Calculated properties

compound  space group  method  result  lab value
Ca4HfN4  P-1  r²SCAN  calculated density 4.34 g/cm^3; formation energy ΔEcp relative to the most competing phases -16 meV atom⁻¹; cohesive energy 5.11 eV/atom  -
Zr2MnFe3  R-3m  r²SCAN  calculated density 7.41 g/cm^3; formation energy ΔEcp relative to the most competing phases 5 meV atom⁻¹; cohesive energy 4.95 eV/atom; Fermi-level density of states 0.34 per eV per atom  -
yttrium bismuth sulfide YBi3S6  R-3, no. 148  r2SCAN+rVV10  calculated density 5.50 g/cm^3; cohesive energy 3.89 eV/atom  -
GaAl3O6  P-1  r2SCAN+rVV10  calculated density 4.29 g/cm^3; formation energy ΔEcp relative to the most competing phases 18 meV atom⁻¹; cohesive energy 6.18 eV/atom  -
YMnIr  Imma  r²SCAN  calculated density 10.36 g/cm^3; formation energy ΔEcp relative to the most competing phases -14 meV atom⁻¹; cohesive energy 5.50 eV/atom; Fermi-level density of states 0.63 per eV per atom  -
CdCrIO6  P312  r2SCAN+U  calculated density 5.89 g/cm^3; formation energy ΔEcp relative to the most competing phases -11 meV atom⁻¹  -
hafnium germanide Hf2Ge  P6_3/mmc, no. 194  r2SCAN+rVV10  calculated density 12.77 g/cm^3; formation energy ΔEcp relative to the most competing phases 261 meV atom⁻¹; cohesive energy 6.29 eV/atom; Fermi-level density of states 0.30 per eV per atom  -
cobalt zirconium oxide Co2ZrO6  P-31m, no. 162  r²SCAN  calculated density 5.65 g/cm^3; formation energy ΔEcp relative to the most competing phases 93 meV atom⁻¹; cohesive energy 5.48 eV/atom; Fermi-level density of states 0.31 per eV per atom  -
lead metagermanate  R-3, no. 148  r²SCAN  calculated density 6.35 g/cm^3; formation energy ΔEcp relative to the most competing phases -20 meV atom⁻¹; cohesive energy 4.69 eV/atom  PbGeO3 (phase not stated): density = 6.54 g/cm³ (single crystal)
Zr6Rh7Al16 intermetallic  Fm-3m, no. 225  r²SCAN  calculated density 6.11 g/cm^3; cohesive energy 5.37 eV/atom; Fermi-level density of states 0.488 per eV per atom  -
MnRh3  Pm-3m  r²SCAN  calculated density 10.99 g/cm^3; formation energy ΔEcp relative to the most competing phases 6 meV atom⁻¹; cohesive energy 5.09 eV/atom; Fermi-level density of states 1.02 per eV per atom  -
NdRe2Fe10  Immm  r²SCAN  calculated density 10.02 g/cm^3; formation energy ΔEcp relative to the most competing phases 65 meV atom⁻¹; Fermi-level density of states 0.76 per eV per atom  -
MgZn2Te3  Cc  r2SCAN+rVV10  calculated density 4.99 g/cm^3; formation energy ΔEcp relative to the most competing phases 15 meV atom⁻¹; cohesive energy 2.80 eV/atom  -
gadolinium nickel telluride Gd7Ni2Te2  Imm2, no. 44  r²SCAN  calculated density 8.12 g/cm^3; formation energy ΔEcp relative to the most competing phases 8 meV atom⁻¹; cohesive energy 4.52 eV/atom; Fermi-level density of states 0.76 per eV per atom  -
lanthanum nickel phosphide La2NiP2  P6_3/mmc, no. 194  r²SCAN  calculated density 5.89 g/cm^3; formation energy ΔEcp relative to the most competing phases 30 meV atom⁻¹; cohesive energy 5.32 eV/atom; Fermi-level density of states 0.27 per eV per atom  -
titanium vanadium oxide Ti2VO4  Cmmm, no. 65  r2SCAN+U  calculated density 4.68 g/cm^3; formation energy ΔEcp relative to the most competing phases 82 meV atom⁻¹  -